First-principles data

At the DFT (r2SCAN) level, TaNb₂N₃ [P4/mmm] shows a formation enthalpy of -0.77 eV per atom. At the SevenNet-0 (machine-learned potential) level, PdNiGe [P4/nmm] shows a formation enthalpy of -0.48 eV per atom. According to r²SCAN+rVV10, MgLaZnIn₂ [I4mm] has a formation enthalpy of -0.43 eV per atom. At the DFT (r2SCAN) level, CaSiO₂S [P4mm] shows a formation enthalpy of -2.44 eV per atom.